Computed values

At the HSE06 level, Li/Ta co-substituted wurtzite GaN with cation-site fractions of 4.17% Li and 4.17% Ta (unstressed single-domain crystal, disorder represented by a single Ga44Li2Ta2N48 quasirandom cell) (remark: not checked against measurements) shows an elastic modulus C11 of 338 GPa, an elastic modulus C12 of 128 GPa, an elastic modulus C13 of 96 GPa, an elastic modulus C33 of 356 GPa and an elastic modulus C44 of 92 GPa. According to LDA, polar Pca2₁ Hf0.5Zr0.5O2 with cation-site fractions of 3.12% Ba and 6.25% Ta (no applied stress, random alloy modelled by one Zr15Hf14Ta2BaO64 SQS, single-domain, axis convention: 1 the longest axis, 3 parallel to P on the fluorite-referenced branch) (remark: not checked against measurements) has an elastic modulus C11 of 389 GPa, an elastic modulus C22 of 385 GPa, an elastic modulus C33 of 354 GPa, an elastic modulus C23 of 131 GPa, an elastic modulus C13 of 123 GPa and an elastic modulus C12 of 162 GPa.